DFT results

Calculations on Ni on In's site in bixbyite In2O3 (Ia-3) (charge 0, spin 1/2, on the In site with 6 O at a mean 2.18 Å, about Ci symmetry, nucleus: In with 6 O at 2.13 to 2.24 Å, 3.27 Å from the atom with the most spin, mean of 2 alike) with HSE06 yield a ¹¹⁵In nuclear quadrupole coupling constant of 137 MHz, an EFG asymmetry parameter η of 0.79 and a N↑ − N↓ in the atom's Voronoi cell of 0.001 electrons. With PBEsol on HSE06 geometries, we obtain for the zinc–hydrogen complex (Zn_Ga–H_i) in InGaZnO4 (IGZO) (P2/m) (Ga and Zn ordered in rows, charge +1, spin 1/2, about C1 symmetry, nucleus: In with 6 O at 2.15 to 2.24 Å, 4.66 Å from the atom with the most spin) a ¹¹⁵In nuclear quadrupole coupling constant of 181 MHz and a N↑ − N↓ in the atom's Voronoi cell of 0.000 electrons.